Simulation summary

Crystal & Space group & System & Theory & Remark & Result \\
\hline
Ru$_{2}$Al$_{3}$ & I4/mmm & P at an interstitial site (P$_\text{i}$), under 1 bar of P2, if no compound forms & r2SCAN+rVV10 on rescaled r2SCAN geometries & not checked against measurements & log10 of the solubility in P atoms per host atom (100 °C) -26.4; log10 of the solubility in P atoms per host atom (400 °C) -17.1; log10 of the solubility in P atoms per host atom (800 °C) -12.7 \\
hexagonal boron nitride & - & Si–vacancy complex (SiB–VN), at the measured lattice, charge -1, spin 1/2, about C2 symmetry, nucleus: Si with 2 N at 1.85 to 1.86 Å and 2 B at 1.96 to 1.97 Å, part of the defect and with the most spin & HSE & the isotropic part lacks core polarization & isotropic ²⁹Si hyperfine coupling a -25.1 MHz; axial ²⁹Si hyperfine coupling b (A∥ = a + 2b) -47.1 MHz \\
amorphous In-Ga-Zn oxide (In:Ga:Zn = 2:1:3) & - & O atom (bonded to 1 In and 2 Ga; 3.34 Å from the defect) at interstitial H (charge -1; as a hydroxyl; nearest metals Zn at 2.3 Å, Zn at 2.4 Å, Ga at 2.7 Å, Zn at 2.9 Å and Ga at 3.0 Å) & LAK on r2SCAN geometries & such values missed their lab check; a learned potential made the glass; it may ionize in a larger cell; metals trap two of the electrons, and in HSE06 such forms are almost never as stable as charge +1 & quadrupole coupling C_Q of ¹⁷O 5.00 MHz \\
Gd-substituted polar orthorhombic Hf$_{0.75}$Zr$_{0.25}$O$_{2}$ with Gd on 12.5% of cation sites and 3.12% of the O sites vacant to compensate it & - & stress-free, one quasi-random Hf21Zr7Gd4O62 cell, single domain, axis 1 the long one and 3 along the polarization as counted from fluorite & GGA-PBEsol & not checked against measurements & piezoelectric constant e33 -0.73 C/m²; piezoelectric constant e31 -0.09 C/m²; piezoelectric constant e32 -1.01 C/m²; piezoelectric constant e15 0.22 C/m²; piezoelectric constant e24 0.72 C/m² \\
4H-silicon carbide & - & Au at an interstitial site (Au$_\text{i}$), 4H polytype, charge 0, spin 1/2, about C1 symmetry, nucleus: C with 4 Si at 1.83 to 1.90 Å, 1.83 Å from the atom with the most spin & r2SCAN on HSE06 geometries & this charge is never the stable one & net spin on the atom (in its Voronoi cell) 0.045 electrons \\
polar orthorhombic hafnium oxide & Pca2$_{1}$ & Cr$_\text{i}$ migration, path: the lowest for long-range travel along one line, charge 0 & GGA-PBEsol & a change of spin could lower the barrier; the supercell may bias an open shell's anisotropy; not checked against measurements & lowest principal value of the saddle's elastic dipole less the ground state's orientation average (positive if it expands the crystal) -2.7 eV; middle principal value of the saddle's elastic dipole less the ground state's orientation average (positive if it expands the crystal) 5.9 eV; highest principal value of the saddle's elastic dipole less the ground state's orientation average (positive if it expands the crystal) 16.2 eV \\
OH⁻ attack on the Ge-Ge bond of Ge(OGeH$_{3}$)(GeH$_{3}$)$_{2}$-GeH$_{3}$ in aqueous solution (cluster model of native-oxide-covered germanium) & - & 3 further explicit waters, etchant at 1 mol/L, direct path with no adduct & PBE0-D3(BJ)/SMD//B3LYP-D4 & this method missed its lab check; the change with temperature is unreliable; ωB97M-V's barriers for Ge and SiGe are far above those from measured etch rates & log10 of the Eyring rate per bond in s⁻¹ (80 °C, 1 mol/L of etchant) -1.5 \\
Mg migration in bulk Cu & - & - & r²SCAN & this method missed its lab check & activation energy including any defect formation 1.79 eV \\
rutile GeO2 & P42/mnm & Ru on Ge's site, charge +1, spin 3/2, about D2h symmetry, nucleus: Ru with 6 O at 1.91 to 1.94 Å, part of the defect and with the most spin & HSE & transition-metal guests' couplings missed their lab check; the orbital term is left out, and may be large & principal ¹⁰¹Ru hyperfine value (smallest in size) 60.7 MHz; principal ¹⁰¹Ru hyperfine value (middle in size) 65.9 MHz; principal ¹⁰¹Ru hyperfine value (largest in size) 66.8 MHz; core-polarization part of the isotropic ¹⁰¹Ru hyperfine coupling 20.6 MHz \\
reaction Rh(MeCp)(chd)* + O* → Rh(cyclo[C(CH2)CHCHCHCH])(chd)* + OH* on Rh(111) & - & chd: 1,3-cyclohexadiene & harmonic transition-state theory on RPBE//rev-vdW-DF2 & an adsorbate's ring lies on the surface, and has nearly left its metal & log10 of the backward rate constant in s⁻¹ (300 °C, per site at unit coverages) -2.8 \\
iridium oxide & P4$_{2}$/mnm & Ir-site In (InIr), rich limits set by the pure elements or spontaneous vacancies, ignoring other compounds & optB86b-vdW on r2SCAN geometries & not checked against measurements & solution energy (Ir-rich, In from bulk In) -1.30 eV; solution energy (O-rich, In from bulk In) -4.14 eV \\
hexagonal cadmium sulfide & - & K at an interstitial site (K$_\text{i}$) & r2SCAN+rVV10 with HSE06 band edges & a lower state may be missing & highest stable charge 1 e; lowest stable charge 0.00 e \\
zinc-blende Si$_{0.5}$Ge$_{0.5}$ & - & Si-site Fe (FeSi), an ordered alloy, charge -1, spin 5/2, about Td symmetry, nucleus: Ge with 4 Si at 2.39 to 2.40 Å, 6.06 Å from the atom with the most spin, mean of 12 alike & PBEsol on HSE06 geometries & the ground state is unsure; the isotropic part lacks core polarization & isotropic ⁷³Ge hyperfine coupling a -1.48 MHz; axial ⁷³Ge hyperfine coupling b (A∥ = a + 2b) -0.25 MHz \\
bare Ta(110) surface & - & reaction AlMe2(OiPr) → AlMe(OiPr)* + Me* (dissociative adsorption), 1.23 nm² cell & r2SCAN+rVV10 & - & zero-point correction to the adsorption energy before reaction -0.01 eV; zero-point correction to the reaction energy (from the separated reactants to the product) -0.04 eV \\
low-density amorphous InGaZnO$_{4}$ (4.75 g/cm³) & - & Zn atom (bonded to 4 O; 2.04 Å from the defect) at an O vacancy with one H 4.1 Å away (charge +1; as H on metal; the missing O was bonded to 2 Ga and 1 Zn; the metals nearest to the vacant site are Zn at 2.0 Å, Ga at 2.5 Å, Ga at 3.3 Å, In at 3.6 Å and In at 3.7 Å) & HSE06 on r2SCAN geometries & such values missed their lab check; a learned potential made the glass; includes a lasting rearrangement of the glass & quadrupole coupling C_Q of ⁶⁷Zn -33.4 MHz \\
the reaction cyclo[CH2CH2CH2CH2CH2CH2CHCH]* → cyclo[CH2CH2CH2CHCH2CH2CHCH]* + H* on Ir(100) & - & - & RPBE//rev-vdW-DF2 & not checked against measurements & reaction energy (each species adsorbed separately) 0.45 eV \\